First-principles data

formula; symmetry; method; net magnetization [μB per atom]
CsCoO2; I-42d; r²SCAN+U; 0.00
Tl3HgCl5; Fm-3m; r²SCAN+rVV10; 0.00
RbBrCl2; Pa-3; r2SCAN; 0.00
Cd3TeO6; P21/c; HSE06; 0.00